{"compound": "free-standing (111) slab of monoclinic (P21/c) HfO₂ with 5 cation layers", "system": "with 6 H2O taken up on each face per 49 Å² cell", "method": "one-shot HSE06 on r²SCAN+rVV10 orbitals and geometries", "remark": "not checked against measurements; some molecules are loosely bound and turn easily; sensitive to the arrangement of H", "IE shift vs. bare film (from bulk Ev, avg. of both faces) [eV]": -1.36}
{"compound": "freestanding (111)-oriented Hf₀.₅Zr₀.₅O₂ thin film 5 cation layers thick, cut from the ferroelectric orthorhombic Pca2_1 phase", "system": "polar axis c, Hf and Zr in alternate planes, with 6 H2O taken up on each face per 45 Å² cell", "method": "one-shot HSE06 on r²SCAN+rVV10 orbitals and geometries", "remark": "not checked against measurements; some molecules are loosely bound and turn easily; sensitive to the arrangement of H", "IE shift vs. bare film (from bulk Ev, avg. of both faces) [eV]": -0.89}